Formula & Space group & Functional & Remark & Magnetization M [μB/atom] & experiment \\
\hline
Cr$_{2}$KO$_{4}$ & P2$_{1}$/m, monoclinic & r2SCAN+rVV10 & the magnetic order is undecided & 0.7 & - \\
Ba$_{8}$O$_{18}$ & Fmmm, orthorhombic & DFT (r2SCAN) & - & 0.0 & - \\
WHfO$_{5}$ & C2/c, monoclinic & hybrid DFT (HSE06) & - & 0.0 & - \\
MgSb$_{2}$O$_{6}$ & P$\bar{3}$1m, trigonal & DFT (PBE) & - & 0.0 & - \\
CoMgGe$_{2}$ & Pnma, orthorhombic & DFT (r2SCAN) & - & 0.0 & - \\
LaIrSi-type PtBaAs & - & r2SCAN+rVV10 & - & 0.0 & - \\
BiLaBa$_{2}$O$_{6}$ & R$\bar{3}$, rhombohedral & DFT (r2SCAN) & - & 0.0 & - \\
Sn$_{3}$Hf$_{2}$O$_{10}$ & C2/m, monoclinic & DFT (r2SCAN) & - & 0.0 & - \\
K3SbO3 & R3m & r2SCAN+rVV10 & - & 0.0 & - \\
Rh$_{2}$KS$_{2}$ & I4/mmm, tetragonal & DFT (r2SCAN) & the magnetic order is undecided & 0.3 & - \\
Cs2CuBi & Cmcm & DFT (PBE) & - & 0.0 & - \\
W$_{2}$Rb$_{2}$NCl$_{5}$ & P4/mmm, tetragonal & r2SCAN+U+rVV10 & - & 0.0 & - \\
NaNiF3 & Pm-3m & PBE+U & - & 0.0 & NaNiF3 (phase not stated): saturation moment per atom = 0.0118 μB (in a saturating field, 77 K, weak ferromagnetic moment of canted antiferromagnet) \\
OsReGd & Cmcm, orthorhombic & DFT (r2SCAN) & - & 2.3 & - \\
CoSbAs & Fdd2, orthorhombic & DFT (PBE) & - & 0.0 & - \\
Mn$_{3}$CoRbO$_{8}$ & R$\bar{3}$m, rhombohedral & r2SCAN+rVV10 & the magnetic order is undecided & 0.7 & - \\
MnNi$_{3}$Na$_{3}$O$_{8}$ & C2/m, monoclinic & r2SCAN+U & the magnetic order is undecided & 0.4 & - \\
NiCaC$_{2}$ & Cc, monoclinic & DFT (PBE) & - & 0.0 & - \\
ZnPd$_{2}$Ba & R$\bar{3}$m, rhombohedral & DFT (r2SCAN) & - & 0.0 & - \\
Te2O2F4 & P21/c & r2SCAN+rVV10 & - & 0.0 & - \\
Rh$_{6}$CrV & Pmmn, orthorhombic & DFT (r2SCAN) & - & 0.0 & - \\
InBa$_{3}$Se$_{4}$Cl & I4/mcm, tetragonal & DFT (r2SCAN) & - & 0.0 & - \\
Na$_{4}$SI$_{2}$ & I4/mmm, tetragonal & HSEsol & - & 0.0 & - \\
CsBaGaBi2 & Ima2 & r2SCAN+rVV10 & - & 0.0 & - \\
Pb$_{5}$Rh$_{3}$Cs & P6/mmm, hexagonal & DFT (r2SCAN) & - & 0.0 & - \\
SnRhCsO$_{4}$ & Pmmn, orthorhombic & r2SCAN+rVV10 & - & 0.0 & - \\
Co$_{2}$Na$_{2}$K$_{3}$F$_{12}$ & Cm, monoclinic & r2SCAN+U & the magnetic order is undecided & 0.3 & - \\
ZnAuCu$_{2}$ & P4/nmm, tetragonal & DFT (r2SCAN) & - & 0.0 & - \\
Mn$_{2}$Ti$_{2}$SiC$_{3}$ & P6$_{3}$/mmc, hexagonal & DFT (r2SCAN) & - & 0.0 & - \\
Cu2WTe4 & I-42m & DFT (PBE) & - & 0.0 & - \\
Li$_{2}$LuYO$_{4}$ (lithium lutetium yttrium oxide) & I$\bar{4}$m2, tetragonal & DFT (r2SCAN) & - & 0.0 & - \\
K3Nb5O10 & C2 & DFT (r2SCAN) & - & 0.0 & - \\